DFT results

- GaHf₉Ge₄(103) (No. 140): r2SCAN work function 3.86 eV
- Zr2NbGe2 (P4/mbm), (211) surface: r2SCAN work function 3.98 eV
- ThYSi₂(112) (No. 63): r2SCAN work function 3.30 eV
- Sc4GeS2 (Cmcm), (011) surface: r2SCAN work function 2.78 eV
- AlGa₄CoTi(112) (No. 123), no spin: r2SCAN+rVV10 work function 4.71 eV
- CoNiAl2 (Fm-3m), (111) surface: r2SCAN work function 4.58 eV
- SmPt2Ge2 (P4/nmm), (201) surface: r2SCAN work function 3.99 eV
- Rh₂AcSi₂(105) (No. 139): r2SCAN work function 3.17 eV